Computed values

W_Ta (site 1 of 2) in As1 C2 Sn1 Ta4 (space group P-6m2, no. 187) (1 in every 16 substituted) was studied in HSE06, where its substitution energy E_sub equals 1.76 eV.
Within GAM, Cd1 Ga4 O7 (space group C2/c, no. 15) (remark: doubtful: it includes the strain energy of another functional's geometry) is found to have a formation energy per atom of -1.62 eV atom⁻¹.
Within HISS, Pd_Sn in NiAs-type SnCu (6.25% Pd substitution) is found to have an electronic DOS in a window of about ±0.4 eV centered on the Fermi energy of 0.282 states/eV per atom.
A free-standing 2D crystal of Ge4 Se3 Te1 (space group P21/m, no. 11) (1L) was studied in LDA (remark: doubtful: it relaxed to a cell whose proportions differ from the given one's by over 8%), where its E_vac − E_CBM equals 3.58 eV.